Relaxed structures from a DFT study of these cases:
- bis(ethylcyclopentadienyl)ruthenium adsorbed on a full inhibitor layer of butanethiol (bound by BuSH + OH* → C4H9S* + H2O; 5.8 per nm²) on hydroxylated hexagonal La2O3(0001), with 10.0 OH per nm²
- the reaction [C4H9S]* + Ru(EtCp)2 → EtCp* + [C4H9S]Ru(EtCp) (Ru(EtCp)2 = bis(ethylcyclopentadienyl)ruthenium) at a full inhibitor layer of butanethiol (bound by BuSH + OH* → C4H9S* + H2O; 5.8 per nm²) on hydroxylated hexagonal La2O3(0001), with 10.0 OH per nm²
- the reaction O-H* + Ru(EtCp)2 → O-Ru(EtCp)* + EtCpH (Ru(EtCp)2 = bis(ethylcyclopentadienyl)ruthenium) at a full inhibitor layer of butanethiol (bound by BuSH + OH* → C4H9S* + H2O; 5.8 per nm²) on hydroxylated hexagonal La2O3(0001), with 10.0 OH per nm²
- bis(ethylcyclopentadienyl)ruthenium adsorbed on a full inhibitor layer of butanethiol (bound by BuSH + OH* → C4H9S* + H2O; 5.8 per nm²), less one molecule per cell, on hydroxylated hexagonal La2O3(0001), with 10.0 OH per nm²
- the reaction [C4H9S]* + Ru(EtCp)2 → EtCp* + [C4H9S]Ru(EtCp) (Ru(EtCp)2 = bis(ethylcyclopentadienyl)ruthenium) at a full inhibitor layer of butanethiol (bound by BuSH + OH* → C4H9S* + H2O; 5.8 per nm²), less one molecule per cell, on hydroxylated hexagonal La2O3(0001), with 10.0 OH per nm²
- the reaction O-H* + Ru(EtCp)2 → O-Ru(EtCp)* + EtCpH (Ru(EtCp)2 = bis(ethylcyclopentadienyl)ruthenium) at a full inhibitor layer of butanethiol (bound by BuSH + OH* → C4H9S* + H2O; 5.8 per nm²), less one molecule per cell, on hydroxylated hexagonal La2O3(0001), with 10.0 OH per nm²

They can include metastable forms and reference structures, such as a clean host or a free molecule. Learned potentials proposed many of the starting structures, and made any amorphous part.

A slab (C42H86La36O53RuS7), relaxed in r2SCAN+rVV10 with the first 45 atoms held:
225
Lattice="11.7859 0 0 -5.893 10.2069 0 0 0 37.5" pbc="T T F"
O 1.963 1.134 6
O 5.891 1.134 6
O 9.82 1.134 6
O -0.001 4.536 6
O 3.927 4.536 6
O 7.856 4.536 6
O -1.966 7.938 6
O 1.963 7.938 6
O 5.891 7.938 6
La -0.001 2.267 6.603
La 3.928 2.267 6.603
La 7.856 2.267 6.603
La -1.965 5.67 6.603
La 1.963 5.67 6.603
La 5.892 5.67 6.603
La -3.93 9.072 6.603
La -0.001 9.072 6.603
La 3.928 9.072 6.603
O 3.926 0 8.106
O 7.855 0 8.106
O 11.784 0 8.106
O 1.962 3.402 8.106
O 5.891 3.402 8.106
O 9.82 3.402 8.106
O -0.002 6.805 8.106
O 3.926 6.805 8.106
O 7.855 6.805 8.106
La 1.96 1.131 9.585
La 5.888 1.131 9.585
La 9.817 1.131 9.585
La -0.005 4.533 9.585
La 3.924 4.533 9.585
La 7.853 4.533 9.585
La -1.969 7.936 9.585
La 1.96 7.936 9.585
La 5.888 7.936 9.585
O -0.004 2.265 10.241
O 3.924 2.265 10.241
O 7.853 2.265 10.241
O -1.968 5.668 10.241
O 1.96 5.668 10.241
O 5.889 5.668 10.241
O -3.933 9.07 10.241
O -0.004 9.07 10.241
O 3.924 9.07 10.241
O 5.891 1.062 12.015
O 1.911 1.174 12.033
O 9.865 1.164 12.024
O 5.889 7.901 11.96
O 3.966 4.582 12.068
O 7.809 4.566 12.076
O -1.911 7.917 12.123
O 1.901 7.899 12.123
O -0.001 4.552 12.302
La 3.903 2.248 12.676
La 7.881 2.231 12.677
La -2.045 5.653 12.736
La 5.892 5.742 12.695
La -3.994 9.106 12.723
La 0.003 9.095 12.672
La 3.977 9.097 12.728
La -0.013 2.183 12.845
La 2.035 5.644 12.765
O 5.877 9.952 13.983
O 5.894 2.857 14.096
O 2.479 3.332 14.333
O 9.342 3.284 14.317
O -3.985 7.146 14.263
O 3.956 7.16 14.317
O 8.089 0.199 14.416
O 3.723 0.277 14.421
H 5.873 3.665 14.662
O -1.678 5.913 15.131
O 0.005 8.713 15.09
O 5.876 5.232 15.209
O 1.63 5.918 15.204
O 0.007 2.277 15.458
La 5.918 7.782 15.642
La 5.864 0.875 15.694
La 9.696 1.356 15.847
La 8.089 4.723 15.755
La 3.702 4.786 15.822
La 2.13 1.425 15.852
La -2.065 8.048 15.889
La 2.074 8.09 15.904
La -0.028 4.567 16.031
O 7.476 2.523 16.451
O 4.362 2.586 16.525
O 4.27 9.309 16.534
O -4.251 9.361 16.497
H 7.509 2.373 17.408
H -4.04 9.341 17.442
H 4.201 2.495 17.473
H 4.148 9.264 17.493
S -0.004 6.928 17.748
S 7.82 6.59 17.859
S 4.125 6.828 17.94
S 7.685 0.177 18.012
S -1.85 3.459 18.037
S -1.854 10.128 18.049
S 1.867 3.565 18.108
H 0.24 1.8 18.358
H 1.906 1.178 18.614
H 4.269 4.482 18.589
C 1.213 2.009 18.818
H 5.753 5.39 18.919
C 4.662 5.428 18.982
H 6.377 7.941 19.222
H 8.054 2.608 19.285
H -1.549 6.033 19.289
C -4.369 7.611 19.326
H -3.71 8.484 19.302
H 5.589 1.132 19.448
C 8.74 3.451 19.427
H 8.173 4.384 19.367
C -0.729 6.746 19.404
H 2.308 8.447 19.353
C 4.529 0.877 19.534
H 3.953 1.81 19.524
C 1.692 9.337 19.503
H 0.655 9.009 19.582
H -1.168 7.713 19.667
H 0.546 5.242 20.239
C 1.036 2.114 20.322
H 3.102 5.618 20.443
C 4.195 5.554 20.422
H 11.226 0.686 20.49
H 0.388 2.966 20.546
C 0.238 6.268 20.47
H 1.151 6.869 20.45
H 9.054 0.226 20.625
H 6.956 5.98 20.645
C 7.608 6.857 20.631
H -4.859 10.187 20.571
H -3.151 6.485 20.686
C 2.127 10.089 20.747
C 4.25 0.115 20.822
H 2.005 2.326 20.788
C 9.42 3.324 20.783
H 4.206 3.458 20.807
H -1.028 9.416 20.845
H -2.683 9.983 20.814
C 0.444 0.839 20.905
H 7.411 0.787 20.854
H 9.91 2.349 20.856
H -1.574 4.075 20.856
H 4.581 6.488 20.851
H 5.741 4.227 21.126
C 4.658 4.355 21.24
H 7.934 4.46 21.837
H 6.274 8.054 21.823
H -3.862 8.631 21.801
H 7.659 2.734 21.879
C 8.442 3.499 21.942
H -1.336 5.807 21.874
C -0.382 6.345 21.862
C 7.319 7.722 21.852
H 2.689 8.389 21.948
H 5.494 1.388 22.043
C 2.009 9.248 22.014
C 4.5 0.927 22.088
H 3.786 1.754 22.133
H -0.632 7.387 22.092
H 0.999 8.828 22.069
C 0.388 0.872 22.425
C 4.304 4.448 22.716
H 1.395 0.942 22.848
H -0.174 1.743 22.773
H 0.73 4.719 22.758
H 5.805 10.187 22.836
H 3.221 4.503 22.856
C 0.54 5.782 22.932
H 1.503 6.299 22.911
H 4.741 5.335 23.18
H -3.123 6.7 23.206
C 7.614 7.007 23.162
H 9.219 0.219 23.265
H 7.524 0.705 23.35
C 9.115 3.436 23.307
H 4.667 3.579 23.27
H 6.999 6.111 23.281
C 2.3 10.05 23.273
C 4.377 0.085 23.353
H -1.891 4.197 23.394
H -0.769 9.494 23.371
H -2.501 9.82 23.418
H 9.58 2.464 23.476
H 4.839 7.498 23.573
H 0.121 5.89 23.936
H -4.374 7.648 24.022
H 8.398 3.603 24.115
H 2.182 9.447 24.175
H 4.518 0.689 24.251
C 4.485 7.741 24.562
H 2.73 6.375 24.83
H 6.197 4.331 25.147
C 3.364 7.154 25.223
H 5.898 9.349 25.224
C 5.045 8.72 25.437
H 7.983 6.207 25.868
C 6.205 4.871 26.081
Ru 5.155 6.759 26.392
C 7.15 5.87 26.465
C 3.234 7.778 26.502
C 4.275 8.753 26.643
C 5.27 4.717 27.148
H -4.094 8.873 27.061
H 4.43 4.04 27.164
H 2.481 7.546 27.24
H -2.656 7.862 27.175
H 9.89 0.447 27.537
C 6.806 6.346 27.772
C -3.436 8.353 27.759
C 4.48 9.7 27.784
H 5.549 9.917 27.871
C 5.64 5.625 28.187
H -2.953 9.093 28.398
C -4.225 7.348 28.589
H 5.131 5.748 29.131
H 2.858 9.065 29.082
C 3.941 9.195 29.116
H 6.855 7.873 29.239
H -3.538 6.813 29.257
H 4.384 8.229 29.367
H 4.164 9.899 29.918

A slab (C42H86La36O53RuS7), relaxed in r2SCAN+rVV10 with the first 45 atoms held:
225
Lattice="11.7859 0 0 -5.893 10.2069 0 0 0 37.5" pbc="T T F"
O 1.963 1.134 6
O 5.891 1.134 6
O 9.82 1.134 6
O -0.001 4.536 6
O 3.927 4.536 6
O 7.856 4.536 6
O -1.966 7.938 6
O 1.963 7.938 6
O 5.891 7.938 6
La -0.001 2.267 6.603
La 3.928 2.267 6.603
La 7.856 2.267 6.603
La -1.965 5.67 6.603
La 1.963 5.67 6.603
La 5.892 5.67 6.603
La -3.93 9.072 6.603
La -0.001 9.072 6.603
La 3.928 9.072 6.603
O 3.926 0 8.106
O 7.855 0 8.106
O 11.784 0 8.106
O 1.962 3.402 8.106
O 5.891 3.402 8.106
O 9.82 3.402 8.106
O -0.002 6.805 8.106
O 3.926 6.805 8.106
O 7.855 6.805 8.106
La 1.96 1.131 9.585
La 5.888 1.131 9.585
La 9.817 1.131 9.585
La -0.005 4.533 9.585
La 3.924 4.533 9.585
La 7.853 4.533 9.585
La -1.969 7.936 9.585
La 1.96 7.936 9.585
La 5.888 7.936 9.585
O -0.004 2.265 10.241
O 3.924 2.265 10.241
O 7.853 2.265 10.241
O -1.968 5.668 10.241
O 1.96 5.668 10.241
O 5.889 5.668 10.241
O -3.933 9.07 10.241
O -0.004 9.07 10.241
O 3.924 9.07 10.241
O 5.893 1.063 12.008
O 1.912 1.168 12.025
O 9.866 1.168 12.03
O 5.892 7.905 11.961
O 3.963 4.585 12.085
O 7.811 4.562 12.066
O -1.907 7.908 12.127
O 1.906 7.907 12.129
O -0.016 4.553 12.291
La 3.901 2.241 12.67
La 7.879 2.231 12.683
La 5.899 5.742 12.685
La -3.983 9.104 12.72
La -0.002 9.1 12.67
La 3.987 9.105 12.726
La -2.055 5.649 12.755
La 2.016 5.644 12.753
La -0.002 2.184 12.852
O 5.904 9.97 13.971
O 5.885 2.833 14.112
O 2.417 3.309 14.289
O -3.97 7.116 14.252
O 3.968 7.16 14.306
O 8.091 0.217 14.445
O 3.74 0.278 14.401
O 9.275 3.289 14.355
H 5.891 3.653 14.661
O 0.01 8.729 15.08
O 5.884 5.221 15.191
O -1.663 5.896 15.175
O 1.626 5.922 15.2
O -0.031 2.302 15.479
La 5.927 7.758 15.624
La 5.851 0.877 15.712
La 3.699 4.762 15.744
La 2.09 1.403 15.814
La 8.082 4.729 15.802
La 9.657 1.375 15.894
La -2.045 8.039 15.894
La 2.089 8.105 15.886
La -0.009 4.575 16.1
O -4.246 9.329 16.43
O 7.422 2.534 16.537
O 4.328 2.575 16.475
O 4.297 9.313 16.541
H 4.094 2.487 17.41
H -4.018 9.319 17.373
H 7.49 2.376 17.491
H 4.223 9.189 17.497
S 4.13 6.738 17.849
S 0.09 6.983 17.751
S 7.893 6.63 17.956
S -1.964 10.148 18.005
S 7.735 0.172 18.101
S 1.912 3.46 18.113
S -1.879 3.566 18.051
H 0.114 1.867 18.34
H 4.498 4.4 18.465
H 1.701 1.102 18.673
C 1.082 1.995 18.834
C 4.688 5.377 18.929
H 5.771 5.48 19.021
H 6.166 7.849 19.105
H 7.848 4.03 19.219
H -4.04 8.661 19.241
C 7.233 7.695 19.297
H 2.121 8.306 19.324
H 4.001 1.773 19.543
C 8.747 3.456 19.466
H -1.505 7.147 19.488
C -0.423 7.313 19.456
C 2.441 9.336 19.488
H 3.537 9.333 19.461
C 4.374 0.743 19.585
H 5.465 0.779 19.649
H 8.469 2.402 19.56
H -0.247 8.377 19.627
H 2.924 5.24 20.119
C 0.855 2.174 20.326
H 0.102 5.409 20.292
C 3.991 5.422 20.274
H 1.36 6.618 20.433
H 0.176 0.138 20.524
H 10.674 1.322 20.475
H 0.466 3.181 20.505
C 0.278 6.469 20.502
H 2.679 0.041 20.711
H -2.297 5.064 20.67
H 7.087 6.054 20.681
H 4.089 6.43 20.697
C 7.428 7.094 20.682
C 3.772 0.022 20.784
H 1.817 2.123 20.849
H 4.466 3.398 20.812
C 9.352 3.982 20.758
H -1.835 9.173 20.754
C 1.984 9.839 20.847
H 8.109 0.698 20.944
C -0.11 1.134 20.884
H -1.438 3.556 20.895
H -3.29 7.07 20.926
H 0.896 9.754 20.922
C 4.541 4.398 21.253
H 5.61 4.578 21.41
H 5.621 7.957 21.458
H 7.489 4.044 21.848
C 6.673 7.874 21.753
H -4.727 8.896 21.798
C -0.206 6.828 21.903
H 2.415 8.005 21.892
H 3.726 9.163 21.903
C 8.503 3.653 21.983
H -1.293 6.69 21.953
C 2.638 9.072 21.992
C 4.207 0.622 22.117
H 5.299 0.73 22.117
H 8.395 2.565 22.065
H -0.031 7.896 22.078
H 3.807 1.637 22.219
C -0.141 1.151 22.405
H 2.746 4.214 22.441
C 3.808 4.436 22.583
H 10.92 0.447 22.817
H 0.841 0.896 22.813
H -0.396 2.147 22.777
H 0.344 4.945 22.826
H 3.875 5.432 23.035
C 0.462 6.018 23.003
H 1.534 6.226 23.045
H 6.401 6.207 23.11
C 6.77 7.237 23.131
H -2.598 5.29 23.229
H -1.71 8.969 23.231
H 4.206 3.722 23.305
C 9.097 4.203 23.273
C -2.115 9.982 23.308
H -1.689 3.8 23.449
C 2.186 9.574 23.358
H -3.204 9.892 23.357
H 8.32 0.426 23.49
H -3.98 7.209 23.481
H 1.103 9.468 23.476
H 5.976 2.026 23.854
H 6.183 7.791 23.868
H 0.037 6.241 23.985
H 8.481 3.949 24.138
H 4.116 0.215 24.248
H 2.296 2.274 24.18
H 2.663 9.021 24.17
H 6.031 4.568 24.736
C 6.059 2.336 24.885
C 2.421 2.48 25.232
H 2.463 4.716 25.301
C 6.095 3.685 25.354
C 2.51 3.774 25.827
H 6.183 0.395 25.994
C 6.168 1.475 26.018
H 2.483 0.438 26.137
Ru 4.361 2.687 26.216
H 6.203 6.438 26.196
C 2.522 1.508 26.273
C 6.227 3.67 26.779
H 4.668 5.955 26.919
C 5.726 6.124 27.126
C 6.272 2.296 27.183
C 2.669 3.596 27.235
C 2.68 2.192 27.521
C 6.373 4.859 27.676
H 7.441 5.043 27.846
H 5.814 6.947 27.837
H 2.757 4.382 27.971
H 6.38 1.948 28.2
H -3.112 9.685 28.328
H 4.38 0.209 28.459
H 5.947 4.613 28.654
C 3.382 0.187 28.9
C 2.763 1.579 28.884
H 1.754 1.534 29.311
H 3.336 2.25 29.531
H -2.434 10.014 29.919

A slab (C42H86La36O53RuS7), relaxed in r2SCAN+rVV10 with the first 45 atoms held:
225
Lattice="11.7859 0 0 -5.893 10.2069 0 0 0 37.5" pbc="T T F"
O 1.963 1.134 6
O 5.891 1.134 6
O 9.82 1.134 6
O -0.001 4.536 6
O 3.927 4.536 6
O 7.856 4.536 6
O -1.966 7.938 6
O 1.963 7.938 6
O 5.891 7.938 6
La -0.001 2.267 6.603
La 3.928 2.267 6.603
La 7.856 2.267 6.603
La -1.965 5.67 6.603
La 1.963 5.67 6.603
La 5.892 5.67 6.603
La -3.93 9.072 6.603
La -0.001 9.072 6.603
La 3.928 9.072 6.603
O 3.926 0 8.106
O 7.855 0 8.106
O 11.784 0 8.106
O 1.962 3.402 8.106
O 5.891 3.402 8.106
O 9.82 3.402 8.106
O -0.002 6.805 8.106
O 3.926 6.805 8.106
O 7.855 6.805 8.106
La 1.96 1.131 9.585
La 5.888 1.131 9.585
La 9.817 1.131 9.585
La -0.005 4.533 9.585
La 3.924 4.533 9.585
La 7.853 4.533 9.585
La -1.969 7.936 9.585
La 1.96 7.936 9.585
La 5.888 7.936 9.585
O -0.004 2.265 10.241
O 3.924 2.265 10.241
O 7.853 2.265 10.241
O -1.968 5.668 10.241
O 1.96 5.668 10.241
O 5.889 5.668 10.241
O -3.933 9.07 10.241
O -0.004 9.07 10.241
O 3.924 9.07 10.241
O 5.891 1.061 12.015
O 1.912 1.174 12.034
O 9.864 1.164 12.023
O 5.887 7.902 11.96
O 3.965 4.582 12.07
O 7.809 4.565 12.077
O -1.911 7.917 12.124
O 1.9 7.899 12.124
O -0.001 4.553 12.304
La 3.904 2.248 12.676
La 7.881 2.23 12.675
La -2.046 5.654 12.736
La 5.894 5.743 12.694
La -3.995 9.105 12.723
La 0.002 9.095 12.672
La 3.975 9.098 12.727
La -0.013 2.181 12.845
La 2.035 5.644 12.765
O 5.877 9.957 13.979
O 5.898 2.856 14.098
O 2.482 3.331 14.336
O 9.345 3.283 14.316
O -3.992 7.135 14.253
O 3.953 7.162 14.319
O 8.088 0.201 14.416
O 3.726 0.278 14.421
H 5.868 3.664 14.663
O -1.68 5.915 15.134
O 0.005 8.713 15.094
O 5.87 5.231 15.21
O 1.627 5.918 15.206
O 0.008 2.278 15.459
La 5.917 7.779 15.64
La 5.864 0.876 15.696
La 8.086 4.72 15.747
La 9.697 1.357 15.846
La 3.698 4.786 15.824
La 2.131 1.425 15.851
La -2.06 8.046 15.894
La 2.075 8.09 15.904
La -0.031 4.566 16.034
O 7.479 2.521 16.451
O 4.362 2.588 16.528
O 4.273 9.311 16.531
O -4.247 9.357 16.49
H 7.511 2.37 17.409
H -4.04 9.34 17.436
H 4.201 2.497 17.476
H 4.146 9.268 17.49
S 7.816 6.586 17.847
S -0.002 6.922 17.759
S 4.121 6.835 17.936
S 7.684 0.172 18.017
S -1.852 3.456 18.038
S 1.861 3.554 18.114
S -1.856 10.132 18.054
H 0.235 1.785 18.332
H 1.898 1.165 18.607
H 4.236 4.492 18.602
C 1.201 1.993 18.806
H 5.736 5.383 18.915
C 4.646 5.436 18.983
H 6.376 7.943 19.207
H 8.041 2.606 19.269
H -1.554 6.025 19.292
C -4.372 7.609 19.312
H -3.709 8.48 19.291
C 8.728 3.447 19.419
H 8.164 4.381 19.357
C -0.737 6.742 19.412
H 2.284 8.447 19.373
C 4.511 0.888 19.541
H 5.575 1.133 19.469
H 3.944 1.826 19.518
C 1.666 9.338 19.51
H 0.627 9.011 19.572
H -1.182 7.708 19.669
C 1 2.088 20.308
H 0.54 5.248 20.262
H 11.175 0.675 20.431
C 4.189 5.585 20.425
H 0.358 2.945 20.528
H 3.097 5.662 20.451
C 0.221 6.271 20.49
H 1.128 6.881 20.485
H -4.92 10.159 20.547
H 6.946 5.974 20.62
C 7.601 6.849 20.613
H 9.009 0.226 20.66
H -3.16 6.474 20.668
C 4.207 0.133 20.828
H 7.363 0.794 20.849
H 1.965 2.286 20.791
C 9.394 3.312 20.781
H 4.587 6.521 20.838
H -2.733 10.02 20.809
C 2.078 10.094 20.759
C 0.384 0.815 20.871
H 9.875 2.333 20.858
H 4.162 3.498 20.86
H -1.595 4.057 20.865
H -1.088 9.424 20.857
H 5.721 4.24 21.123
C 4.644 4.395 21.259
H 7.901 4.457 21.811
C 7.309 7.704 21.838
H 6.266 8.04 21.805
H -3.868 8.612 21.801
H 7.615 2.733 21.851
C 8.401 3.493 21.926
H -1.365 5.78 21.868
C -0.423 6.337 21.873
H 2.619 8.408 21.991
C 1.927 9.259 22.026
C 4.458 0.939 22.099
H 5.456 1.391 22.059
H 3.752 1.774 22.145
H -0.699 7.375 22.098
H 0.92 8.828 22.05
C 0.294 0.842 22.389
H -0.257 1.723 22.729
C 4.327 4.535 22.74
H 1.291 0.888 22.837
H 0.731 4.743 22.776
H 5.681 10.165 22.785
H 3.248 4.59 22.904
C 0.488 5.794 22.963
H 1.427 6.353 22.99
C 7.591 6.972 23.141
H 4.771 5.443 23.157
H 6.979 6.07 23.235
H -3.145 6.668 23.194
H 9.08 0.251 23.314
H 7.378 0.718 23.339
C 9.046 3.429 23.304
H 4.711 3.689 23.316
C 2.166 10.071 23.29
C 4.322 0.093 23.359
H -1.96 4.188 23.407
H -0.831 9.496 23.379
H -2.56 9.836 23.42
H 9.504 2.456 23.485
H 5.073 7.819 23.708
H 0.029 5.86 23.953
H 7.377 7.599 24.007
H 8.31 3.598 24.094
H 2.026 9.472 24.19
H 4.462 0.692 24.261
C 4.533 8.004 24.622
H 3.03 6.345 24.669
C 3.446 7.229 25.126
H 5.488 9.872 25.412
C 4.755 9.089 25.526
H 0.325 7.848 25.61
H 7.59 5.945 25.727
H -2.705 7.863 25.817
H -3.975 9.088 25.805
H 5.532 4.321 26.321
C 2.99 7.822 26.346
C -3.173 8.654 26.406
C 6.932 6.049 26.576
Ru 5.07 7.198 26.576
C 3.804 8.976 26.585
H -2.418 9.421 26.581
C 0.517 8.074 26.661
H 0.594 9.159 26.756
C 5.841 5.184 26.89
H 1.692 6.305 27.062
C 1.802 7.39 27.14
H -0.345 7.742 27.242
H 3.7 9.652 27.42
C 7.016 7.063 27.584
C -3.722 8.122 27.724
C 5.242 5.652 28.099
H 1.967 7.614 28.197
H -2.894 7.713 28.319
H -4.137 8.946 28.311
C 5.965 6.808 28.523
H 4.4 5.208 28.606
H 5.77 7.388 29.412

A slab (C38H78La36O54RuS6), relaxed in r2SCAN+rVV10 with the first 45 atoms held:
213
Lattice="11.7859 0 0 -5.893 10.2069 0 0 0 35" pbc="T T F"
O 1.963 1.134 6
O 5.891 1.134 6
O 9.82 1.134 6
O -0.001 4.536 6
O 3.927 4.536 6
O 7.856 4.536 6
O -1.966 7.938 6
O 1.963 7.938 6
O 5.891 7.938 6
La -0.001 2.267 6.603
La 3.928 2.267 6.603
La 7.856 2.267 6.603
La -1.965 5.67 6.603
La 1.963 5.67 6.603
La 5.892 5.67 6.603
La -3.93 9.072 6.603
La -0.001 9.072 6.603
La 3.928 9.072 6.603
O 3.926 0 8.106
O 7.855 0 8.106
O 11.784 0 8.106
O 1.962 3.402 8.106
O 5.891 3.402 8.106
O 9.82 3.402 8.106
O -0.002 6.805 8.106
O 3.926 6.805 8.106
O 7.855 6.805 8.106
La 1.96 1.131 9.585
La 5.888 1.131 9.585
La 9.817 1.131 9.585
La -0.005 4.533 9.585
La 3.924 4.533 9.585
La 7.853 4.533 9.585
La -1.969 7.936 9.585
La 1.96 7.936 9.585
La 5.888 7.936 9.585
O -0.004 2.265 10.241
O 3.924 2.265 10.241
O 7.853 2.265 10.241
O -1.968 5.668 10.241
O 1.96 5.668 10.241
O 5.889 5.668 10.241
O -3.933 9.07 10.241
O -0.004 9.07 10.241
O 3.924 9.07 10.241
O 5.898 1.061 12.022
O 1.895 1.178 12.03
O 9.869 1.163 12.033
O 5.884 7.902 11.958
O 3.968 4.589 12.074
O 7.807 4.567 12.083
O -1.918 7.912 12.116
O 1.912 7.892 12.12
O 0.002 4.554 12.317
La 3.9 2.244 12.667
La 7.881 2.234 12.683
La -2.046 5.655 12.743
La 5.895 5.748 12.71
La -3.996 9.107 12.717
La 0.002 9.084 12.658
La 3.975 9.092 12.738
La -0.016 2.195 12.845
La 2.042 5.644 12.773
O 5.874 2.866 14.098
O 5.879 9.913 14.051
O 2.497 3.31 14.333
O 9.331 3.271 14.335
O -3.997 7.185 14.279
O 3.974 7.173 14.339
O 3.688 0.244 14.356
O 8.118 0.179 14.424
H 5.901 3.672 14.667
O 0.028 8.676 15.041
O -1.672 5.899 15.121
O 5.923 5.235 15.236
O 1.664 5.898 15.226
O 0.015 2.273 15.437
La 5.851 0.846 15.662
La 5.919 7.81 15.677
La 2.133 1.401 15.833
La 3.734 4.75 15.827
La 8.121 4.716 15.793
La -2.093 8.105 15.843
La 9.699 1.329 15.855
La 2.07 8.073 15.921
La -0.028 4.565 16.019
O 4.329 2.513 16.548
O 7.476 2.506 16.466
O 4.207 9.281 16.627
O -4.314 9.419 16.648
O -1.684 10.056 17.288
H 7.493 2.364 17.425
H 4.272 2.346 17.496
H 4.15 9.218 17.59
H -4.011 9.342 17.559
S -0.052 6.987 17.74
S 7.916 6.605 17.881
S 1.907 3.669 18.029
S 4.203 6.744 17.987
H -1.077 9.929 18.03
S 7.518 0.204 18.096
S -1.745 3.349 18.052
H 4.568 4.344 18.308
H 0.748 1.584 18.44
H 2.514 1.383 18.663
C 1.657 2.054 18.845
C 4.846 5.263 18.843
H 5.936 5.334 18.815
H 1.839 8.26 19.155
H 8.194 2.482 19.32
H 6.894 8.231 19.332
C 8.863 3.341 19.449
H 8.271 4.259 19.397
C -3.976 7.633 19.392
H -3.118 8.315 19.391
H -1.555 6.385 19.453
C -0.586 6.888 19.474
C 1.807 9.286 19.524
H 3.936 9.565 19.727
H -0.742 7.908 19.841
H 0.382 5.087 20.098
H 0.913 9.382 20.147
H 1.388 6.504 20.244
C 1.487 2.242 20.344
H 3.246 5.113 20.261
C 4.341 5.135 20.264
H 4.524 2.997 20.447
C 0.367 6.142 20.389
C 3.041 9.562 20.364
H 0.605 2.865 20.513
H -3.227 6.017 20.607
H 0.471 0.385 20.733
H 2.343 2.803 20.73
C 7.807 6.808 20.675
H 8.873 0.352 20.816
H 10.186 2.314 20.787
C 9.571 3.222 20.789
H 4.642 6.024 20.83
H 6.838 6.308 20.782
H 2.218 0.293 20.879
H 5.973 3.876 20.891
H -1.524 4.062 20.92
H 3.227 7.519 20.938
C 4.88 3.898 20.967
C 1.351 0.928 21.099
C 3.195 8.49 21.436
H 5.339 8.581 21.654
H 7.884 2.347 21.796
H -2.67 8.059 21.82
C -0.032 6.306 21.85
C -3.687 7.66 21.905
H -4.356 8.524 21.919
H 5.869 1.257 22.039
C 8.592 3.168 21.958
H 7.99 4.083 21.977
H -1.078 6 21.984
H 0.004 7.368 22.118
H 2.304 8.484 22.071
C 4.446 8.669 22.279
C 4.455 3.869 22.429
H 3.366 3.882 22.516
C 1.237 1.148 22.602
H 0.812 4.44 22.566
H 1.902 5.82 22.691
H 4.477 9.657 22.75
C 5.917 0.485 22.793
H 0.38 1.785 22.836
C 0.858 5.509 22.793
H 4.829 4.757 22.95
H 2.132 1.643 22.993
H 4.827 2.99 22.956
H -2.109 10.038 22.977
H 1.112 0.21 23.147
H 4.518 7.919 23.071
C -3.831 6.887 23.208
H 8.09 0.421 23.31
H 9.871 2.06 23.313
C 9.291 2.987 23.298
H -3.122 6.056 23.257
H 6.948 6.469 23.303
C -1.079 9.93 23.283
C 7.094 0.037 23.465
H -1.798 3.808 23.493
H 0.567 5.646 23.837
H 8.573 2.94 24.12
H -3.654 7.529 24.074
C -0.576 9.003 24.246
C 0.84 9.19 24.366
H 2.198 7.58 24.55
H -1.156 8.27 24.79
Ru 5.706 0.819 24.95
H 6.121 3.721 24.929
H 3.504 9.679 25.075
H 3.596 2.829 25.202
C 1.776 8.365 25.191
H -3.296 9.998 25.294
C 5.8 2.914 25.57
H 1.797 1.296 25.734
C 4.46 2.44 25.719
C 2.913 9.155 25.829
H 1.201 7.848 25.965
C 2.192 0.36 26.133
C 6.639 2.135 26.421
H 3.586 8.494 26.377
H 7.706 2.251 26.538
H 2.518 9.903 26.518
H -4.537 10.011 26.561
C 4.461 1.362 26.661
C 5.816 1.182 27.092
C 3.274 0.609 27.176
H -2.272 9.863 27.585
H 6.147 0.447 27.811
H 2.846 1.165 28.019
